DFT results

| crystal | symmetry | case | method | remark | result |
|---|---|---|---|---|---|
| MnRu3Ga2 | P-3m1 | in the MnNi3Ga2 lattice | DFT (PBEsol) | - | electronic DOS in a window of about ±0.2 eV centered on the Fermi energy 0.512 states/eV per atom; electron spin polarization in an energy window around EF 12.30 %; maximum site-projected spin moment 2.365 μ_B |
| Cu2Te2S | C2/m | +3% biaxial strain in the (001) plane | HSE06 hybrid DFT | - | electronic DOS in a window of about ±0.2 eV centered on the Fermi energy 0.292 states/eV per atom; strain energy 5.933 meV per atom; direction-averaged in-plane stress σip (positive for tension) 1.215 GPa |
| Ba2NiCu | R3m | in the Ba2PtCu lattice | DFT (PBEsol) | - | electronic DOS in a window of about ±0.2 eV centered on the Fermi energy 0.950 states/eV per atom; average vF 2.911 10⁵ m/s; isotropically averaged Drude plasma energy 3.117 eV; ħω_p,ab 3.188 eV; bare c-axis plasma frequency ωp,c 2.971 eV; product of resistivity and electron mean free path, averaged over directions 18.33 10⁻¹⁶ Ω m² |
| LiZrSe2 | P-3m1 | -1.5% uniaxial strain along [0001] | DFT (PBEsol) | - | electronic DOS in a window of about ±0.2 eV centered on the Fermi energy 0.392 states/eV per atom; average vF 5.351 10⁵ m/s; strain energy 1.171 meV per atom; σ (uniaxial, tension positive) -1.269 GPa |
| HfNb2N | P4/nmm | (001) in-plane biaxial strain of +2% | r2SCAN meta-GGA | doubtful: the average over energy may be far from the value at the Fermi level itself, and can even change the other way | electronic DOS in a window of about ±0.2 eV centered on the Fermi energy 0.653 states/eV per atom |
| TiAuAg2 | I4/mmm | on the lattice of ScAuAg2 | rSCAN | - | electronic DOS in a window of about ±0.2 eV centered on the Fermi energy 0.791 states/eV per atom; average vF 3.254 10⁵ m/s; electron spin polarization in an energy window around EF 50.89 %; maximum site-projected spin moment 1.050 μ_B |
| NiCoO2 | R-3m | (0001) in-plane biaxial strain of +1.2% | optB88-vdW | - | electronic DOS in a window of about ±0.2 eV centered on the Fermi energy 0.403 states/eV per atom; average vF 2.376 10⁵ m/s; strain energy 2.487 meV per atom; direction-averaged in-plane stress σip (positive for tension) 3.627 GPa |
| InNiVBr6 | P312 | - | HISS | not the ground state | electronic DOS in a window of about ±0.2 eV centered on the Fermi energy 0.020 states/eV per atom; maximum site-projected spin moment 2.694 μ_B |
| LaInAlGe2 | P3m1 | in the SrInAlGe2 lattice | r2SCAN meta-GGA | - | electronic DOS in a window of about ±0.2 eV centered on the Fermi energy 0.445 states/eV per atom; isotropically averaged Drude plasma energy 3.973 eV; bare c-axis plasma frequency ωp,c 2.779 eV; product of resistivity and electron mean free path, averaged over directions 18.83 10⁻¹⁶ Ω m²; basal-plane ρλ 15.29 10⁻¹⁶ Ω m²; (ρλ)_c 35.15 10⁻¹⁶ Ω m² |
| Sc2PdSi2 | P4/mbm | - | HSE06 hybrid DFT | - | electronic DOS in a window of about ±0.2 eV centered on the Fermi energy 0.382 states/eV per atom |
| Mg4PdAl | I422 | - | r2SCAN meta-GGA | - | electronic DOS in a window of about ±0.2 eV centered on the Fermi energy 0.301 states/eV per atom; isotropically averaged Drude plasma energy 5.800 eV; ħω_p,ab 5.935 eV; bare c-axis plasma frequency ωp,c 5.521 eV; product of resistivity and electron mean free path, averaged over directions 13.99 10⁻¹⁶ Ω m²; basal-plane ρλ 13.32 10⁻¹⁶ Ω m² |
| Pd2Zn3 | R-3m | - | vdW-DF-C09 | - | electronic DOS in a window of about ±0.2 eV centered on the Fermi energy 0.193 states/eV per atom |
| Hf2AlN MAX phase | - | - | DFT-LDA | - | electronic DOS in a window of about ±0.2 eV centered on the Fermi energy 0.341 states/eV per atom |
| SmIr2Sn2 | I4/mmm | - | HSE06 hybrid DFT | - | electronic DOS in a window of about ±0.2 eV centered on the Fermi energy 0.303 states/eV per atom; electron spin polarization in an energy window around EF 22.89 %; maximum site-projected spin moment 5.904 μ_B |
| V2AlC | R3m | - | DFT-LDA | - | electronic DOS in a window of about ±0.2 eV centered on the Fermi energy 0.536 states/eV per atom; average vF 3.197 10⁵ m/s; isotropically averaged Drude plasma energy 4.026 eV; ħω_p,ab 4.688 eV; bare c-axis plasma frequency ωp,c 2.160 eV; product of resistivity and electron mean free path, averaged over directions 11.72 10⁻¹⁶ Ω m² |
| Ti5AlC2 | P-6m2 | in the Zr5AlC2 lattice | WC | - | electronic DOS in a window of about ±0.2 eV centered on the Fermi energy 0.879 states/eV per atom |
| Fe7Al2 | P-3m1 | - | r2SCAN+SOC | - | electronic DOS in a window of about ±0.2 eV centered on the Fermi energy 0.510 states/eV per atom; maximum site-projected spin moment 2.615 μ_B; magnitude of the largest atomic orbital magnetic moment 0.067 μ_B |
| Cr2InB2 | Cmmm | ε_[010] = +3%, uniaxial | r2SCAN meta-GGA | - | electronic DOS in a window of about ±0.2 eV centered on the Fermi energy 0.696 states/eV per atom; strain energy 5.131 meV per atom; σ (uniaxial, tension positive) 5.018 GPa |
| TiTaCr4 | F-43m | (110) in-plane biaxial strain of -1% | DFT (PBEsol) | - | electronic DOS in a window of about ±0.2 eV centered on the Fermi energy 0.631 states/eV per atom; strain energy 3.056 meV per atom; direction-averaged in-plane stress σip (positive for tension) -3.727 GPa |
| Hf2ZrRuN4 | P-6m2 | - | r2SCAN+D3(BJ)-ATM+SOC | - | electronic DOS in a window of about ±0.2 eV centered on the Fermi energy 0.514 states/eV per atom |
| NbWTiC3 | P3m1 | in the NbWSiC3 lattice | WC | - | electronic DOS in a window of about ±0.2 eV centered on the Fermi energy 0.445 states/eV per atom |
| Nb5W | C2/m | - | rev-vdW-DF2 | - | electronic DOS in a window of about ±0.2 eV centered on the Fermi energy 1.245 states/eV per atom |
| Mo3Rh2Ni | P-6m2 | - | DFT-LDA | - | electronic DOS in a window of about ±0.2 eV centered on the Fermi energy 0.912 states/eV per atom |
| NbRu2Ti | Fm-3m | - | WC | - | electronic DOS in a window of about ±0.2 eV centered on the Fermi energy 1.018 states/eV per atom; average vF 3.115 10⁵ m/s |
| In2PdNi | P4/mmm | sheared by +2.25% between the [001] and [100] axes | rev-vdW-DF2 | - | electronic DOS in a window of about ±0.2 eV centered on the Fermi energy 0.414 states/eV per atom; average vF 7.721 10⁵ m/s; strain energy 1.358 meV per atom; shear stress component 1.201 GPa |
| Ru2NiAl3 | P-3m1 | ε_biax = +4.5% in the (0001) plane, all other strains zero | HSE06 hybrid DFT | - | electronic DOS in a window of about ±0.2 eV centered on the Fermi energy 0.198 states/eV per atom; strain energy 72.13 meV per atom; direction-averaged in-plane stress σip (positive for tension) 18.28 GPa |
| HfZr4Ga | P4/mmm | - | r2SCAN meta-GGA | - | electronic DOS in a window of about ±0.2 eV centered on the Fermi energy 1.096 states/eV per atom; isotropically averaged Drude plasma energy 4.123 eV; ħω_p,ab 4.630 eV; product of resistivity and electron mean free path, averaged over directions 11.77 10⁻¹⁶ Ω m²; basal-plane ρλ 9.113 10⁻¹⁶ Ω m²; (ρλ)_c 28.17 10⁻¹⁶ Ω m² |
| D022 niobium trialuminide | I4/mmm | - | r2SCAN+D3(BJ) | - | electronic DOS in a window of about ±0.2 eV centered on the Fermi energy 0.144 states/eV per atom |
| Zn3Ru | P63/mmc | - | HSE06 hybrid DFT | - | electronic DOS in a window of about ±0.2 eV centered on the Fermi energy 0.323 states/eV per atom |
| Mn2CoIn | F-43m | (111) in-plane biaxial strain of -1% | r2SCAN+rVV10 | not the ground state | electronic DOS in a window of about ±0.2 eV centered on the Fermi energy 0.649 states/eV per atom; average vF 3.488 10⁵ m/s; electron spin polarization in an energy window around EF -37.58 %; maximum site-projected spin moment 3.749 μ_B; strain energy 1.710 meV per atom; direction-averaged in-plane stress σip (positive for tension) -2.352 GPa |
| CaZnAsN | P4/nmm | in the CaNiAsN lattice | r2SCAN meta-GGA | - | electronic DOS in a window of about ±0.2 eV centered on the Fermi energy 0.167 states/eV per atom |
| SrAg2Al | R-3m | - | HSE12s | - | electronic DOS in a window of about ±0.2 eV centered on the Fermi energy 0.446 states/eV per atom; average vF 7.771 10⁵ m/s |